AlN, defect pair of Al-site Be and Al-site Ca, charge -1, spin 1/2, about C1 symmetry, nucleus: N with 1 Be at 1.80 Å and 3 Al at 1.88 to 1.89 Å, 2.62 Å from the atom with the most spin by HSE06 → isotropic part of the nitrogen-14 hyperfine tensor 15.1 MHz, axial part b of the ¹⁴N hyperfine interaction (A∥ = a_iso + 2b) 5.87 MHz, CQ(¹⁴N) 0.54 MHz, asymmetry parameter η 0.24, N↑ − N↓ in the atom's Voronoi cell 0.109 electrons, PAW-sphere s spin population of the atom 0.007 electrons